DFT results

CdMnSe2 (C2/m, #12), (010) plane strained biaxially by +1%, remaining dimensions unchanged by DFT-PBEsol → total magnetic moment per atom 0.0 μB/atom